With r²SCAN, we obtain for a peroxide O-O bond arising from self-trapping of holes (net charge +2) in low-density InGaZnO4 glass (ρ = 5.24 g·cm⁻³) (in a few-Å radius around an O site at the VB edge, original nearest neighbors Ga 1.88 Å, Zn 1.90 Å, In 2.06 Å) (remark: a learned potential made the glass; not checked against measurements, and a related check on crystals missed; a single hole may be bound too weakly; one site in one model; the holes would rather be in the valence band) a defect correlation energy U_eff of 0.14 eV.